Simulation summary

## Mn-Co-Pt-Ni compound MnCoPt3Ni3 [P-4m2], neutral Pt on the Co site, 32-atom host supercell, chemical potentials taken from the elemental phases
MACE-MPA-0 (machine-learned potential) results
formation enthalpy: 0.1 eV

## ordered PtSe1.25S0.25Te0.5, ultrathin sheet
PET-MAD-S 1.6+D3(BJ) (machine-learned potential) results
alloy formation energy referenced to the corresponding Pt2Se3Te and Pt2S3Te sheets: 0.985 meV per atom

## MoSiC2 [R3m], In-on-Si substitution, 1/7 substitution
LDA results
density of states within about 0.4 eV of the Fermi energy: 0.444 states/eV per atom

## B2 CsBr, (110) slab, 6.0 Å thick film
PBE+D3(BJ) results
ionization potential (IP): 5.2 eV
experimental value: CsBr (Pm-3m): ionisation energy = 7.29 eV (photoelectric threshold)

## Heusler MnCo2Si, (110) slab, 7.8 Å thick film
LDA results
net spin moment: 1.0 μB per atom

## MoSeTe [Cm], ultrathin sheet, 2L
LDA results
remark: doubtful
ionization potential (IP): 5.1 eV

## Ca-Hf-Ir-Zn compound CaHfIrZn [F-43m], (110) slab, 9.4 Å thick film
PBEsol results
density of states within about 0.2 eV of the Fermi energy: 0.931 states/eV per atom

## LiSiNO [Pca21], (100) surface, 13.0 Å film
WC results
ionization potential (IP): 6.0 eV